Ge diffusion along the Σ11 (113)[1-10] symmetric tilt grain boundary in fcc Rh by r²SCAN (remark: this method missed its lab check) → Q = E_f + E_m along [1-10] (E_f = 0 if no defect must form) 2.40 eV, Q = E_f + E_m along [33-2] (E_f = 0 if no defect must form) 2.89 eV, activation energy in the easiest direction minus the bulk value -0.68 eV, activation enthalpy of s·δ·D_gb relative to volume diffusion, lowest-energy direction -0.98 eV